DFT results

Eliashberg theory (on r²SCAN's linear response, with PBEsol's spin-orbit correction) run on Sc4AsTe3 in P-3m1, #164, spin-orbit: if heavy finished: superconducting temperature by isotropic Eliashberg theory = 0.0 K, superconducting temperature by anisotropic Eliashberg theory in r2SCAN, with any correction for spin-orbit coupling = 0.0 K, electron-phonon coupling λ = 0.25, logarithmic mean energy of the phonons that couple in r2SCAN, with any correction for spin-orbit coupling = 17.0 meV, Sommerfeld coefficient γ in r2SCAN, with any correction for spin-orbit coupling = 12.07 mJ/(mol K²), product of λ and the phonons' mean square energy in r2SCAN, with any correction for spin-orbit coupling = 100 meV²
r²SCAN+rVV10 run on Ba4In2O6(O2) in P4/mmm, #123 finished: calculated least direct gap = 1.75 eV
r²SCAN run on Zn2OSe in I-42d, #122, (101)-oriented surface finished: surface energy = 0.65 J/m²
PBE0 run on HfSiO4 in I41/amd finished: calculated least direct gap = 8.40 eV, calculated band gap with spin-orbit coupling = 8.02 eV, density = 6.94 g/cm³, energy above competing phases = -24 meV/atom; vs experiment: density 6.97 g/cm³ (hafnon (zircon type)); HfSiO4 (amorphous): band gap 6.0 eV
B3LYP, of the electrons alone, at long wavelengths run on NaTaO3 in R-3c, #167 finished: birefringence = 0.013, refractive index = 2.102
HSE06+D3 run on CaBi2Se4 in R-3m, #166 finished: formation energy = -0.95 eV per atom
r²SCAN run on MnP-type PdGe finished: density = 9.21 g/cm³, energy above competing phases = -27 meV/atom, cohesive energy = 4.41 eV/atom, states at Fermi level = 0.25 per eV per atom
r²SCAN, from the Fermi surface run on BaPt2 in Fd-3m, #227 finished: mean plasma frequency = 3.40 eV
r²SCAN run on Nb9Co4Ge in I4/mcm (remark: the magnetic order is undecided) finished: magnetic moment = 0.00 μB per atom
HSEsol run on Bi2MgSnO6 in R3, #146 finished: static dielectric constant = 30.1
r²SCAN+U run on GdVO4 in I4_1/amd, #141 finished: calculated gap's slope with the logarithm of the volume = -1.07 eV, gap's slope with pressure = 8.1 meV per GPa, calculated least direct gap's slope with the logarithm of the volume = -1.07 eV, growth of the moments for 1% more volume = 0.01 %
r²SCAN, Reuss's bound at 300 K run on ScGeSi in Cmcm finished: Reuss bulk modulus at 300 K by r2SCAN = 81.5 GPa
HSE06 run on La2ZrO5 in Pnma, #62 finished: calculated band gap = 5.26 eV
r²SCAN run on moganite (SiO2) finished: formation energy = -3.02 eV per atom; vs experiment: SiO2 (alpha quartz, P3121): formation enthalpy -910.94 kJ/mol
HSE06+D3 run on GaSiTe3 in P-31m finished: volume = 27.1 Å³ per atom
r²SCAN+rVV10 run on Na2Ge(OH)6 in R-3, #148 finished: volume = 8.3 Å³ per atom